Simulation summary

compound  case  theory  remark  result
free-standing cubic (P-43m) ZrO2(111) slab with 5 cation layers  4 H2O(ads) per side per cell, cell area 45 Å²  one-shot HSE06 on r2SCAN+rVV10 orbitals and geometries  the same calculation in r2SCAN+rVV10 missed its lab check; the film left that phase as it relaxed, and what it became depends on the search; the bare film was held to its symmetry  [E(slab + n H2O) − E(bare slab) − n E(H2O)]/n -0.976 eV
isolated slab with 6 metal-atom layers built from bulk P42/nmc Hf0.5Zr0.5O2 in the (001) orientation  3.6 x 3.6 x 5.2 Å reference cell for hkl, interleaved Hf and Zr planes, top and bottom surfaces each with 4 H2O adsorbed per 26 Å² cell  HSE06 on r2SCAN+rVV10 geometries  the same calculation in r2SCAN+rVV10 missed its lab check; the film left that phase as it relaxed, and what it became depends on the search  [E(slab + n H2O) − E(bare slab) − n E(H2O)]/n -0.865 eV
a free-standing (001) film of 6 cation layers cut from polar orthorhombic (Pca21) HfO2  polar axis c, with 1 × (O replaced by NH) on each face per 26 Å² cell, faces named by its polarization as cut  r2SCAN on r2SCAN+rVV10 geometries  not checked against measurements; the film left that phase as it relaxed, and what it became depends on the search; rough, as the bare film leaves this phase  formation energy per NH replacing one O of the pristine slab, using NH3 and producing H2O (negative if favorable) 1.128 eV